First-principles data

## LiAg$_{3}$ [Pm$\bar{3}$m]
vdW-DF-cx results
isotropic Poisson ratio (VRH): 0.343
longitudinal wave speed c$_{L}$ in a polycrystal: 3.816 km/s
transverse acoustic velocity v$_{T}$ in polycrystalline form: 1.866 km/s
θ$_{D}$^el: 246.2 K

## Hf$_{3}$TaC$_{4}$ [Pm$\bar{3}$m]
r²SCAN results
isotropic Poisson ratio (VRH): 0.194
longitudinal wave speed c$_{L}$ in a polycrystal: 6.524 km/s
transverse acoustic velocity v$_{T}$ in polycrystalline form: 4.019 km/s
θ$_{D}$^el: 576.0 K

## ordered Ba$_{0.75}$Sr$_{0.25}$Po [Pm$\bar{3}$m]
PBEsol results
isotropic Poisson ratio (VRH): 0.264
longitudinal wave speed c$_{L}$ in a polycrystal: 2.824 km/s
transverse acoustic velocity v$_{T}$ in polycrystalline form: 1.598 km/s
θ$_{D}$^el: 151.0 K

## BaYPt$_{4}$ [F$\bar{4}$3m]
r²SCAN results
isotropic Poisson ratio (VRH): 0.350
longitudinal wave speed c$_{L}$ in a polycrystal: 3.854 km/s
transverse acoustic velocity v$_{T}$ in polycrystalline form: 1.852 km/s
θ$_{D}$^el: 228.7 K

## VGe [P2$_{1}$3]
r²SCAN results
isotropic Poisson ratio (VRH): 0.297
longitudinal wave speed c$_{L}$ in a polycrystal: 6.147 km/s
transverse acoustic velocity v$_{T}$ in polycrystalline form: 3.301 km/s
θ$_{D}$^el: 453.2 K

## Ba$_{4}$AsTe$_{3}$ [Pm$\bar{3}$m]
PBEsol results
isotropic Poisson ratio (VRH): 0.293
longitudinal wave speed c$_{L}$ in a polycrystal: 3.228 km/s
transverse acoustic velocity v$_{T}$ in polycrystalline form: 1.747 km/s
θ$_{D}$^el: 169.1 K

## Si$_{3}$As$_{4}$ [P$\bar{4}$3m]
WC results
isotropic Poisson ratio (VRH): 0.239
longitudinal wave speed c$_{L}$ in a polycrystal: 5.387 km/s
transverse acoustic velocity v$_{T}$ in polycrystalline form: 3.154 km/s
θ$_{D}$^el: 373.4 K

## ScB3N4 [P-43m]
HSE06 results
isotropic Poisson ratio (VRH): 0.367
longitudinal wave speed c$_{L}$ in a polycrystal: 10.46 km/s
transverse acoustic velocity v$_{T}$ in polycrystalline form: 4.795 km/s
θ$_{D}$^el: 813.2 K

## Mg$_{2}$GeS$_{4}$ [Fd$\bar{3}$m]
PBEsol results
isotropic Poisson ratio (VRH): 0.292
longitudinal wave speed c$_{L}$ in a polycrystal: 6.388 km/s
transverse acoustic velocity v$_{T}$ in polycrystalline form: 3.463 km/s
θ$_{D}$^el: 428.7 K

## NbRu$_{2}$In [Fm$\bar{3}$m]
PBEsol results
isotropic Poisson ratio (VRH): 0.305
longitudinal wave speed c$_{L}$ in a polycrystal: 5.883 km/s
transverse acoustic velocity v$_{T}$ in polycrystalline form: 3.116 km/s
θ$_{D}$^el: 414.4 K

## AgBC$_{4}$N$_{4}$ [P$\bar{4}$3m]
PBEsol results
isotropic Poisson ratio (VRH): 0.451
longitudinal wave speed c$_{L}$ in a polycrystal: 4.895 km/s

## Cr4N [Pm-3m]
PBEsol results
isotropic Poisson ratio (VRH): 0.325
longitudinal wave speed c$_{L}$ in a polycrystal: 8.006 km/s
transverse acoustic velocity v$_{T}$ in polycrystalline form: 4.077 km/s
θ$_{D}$^el: 623.3 K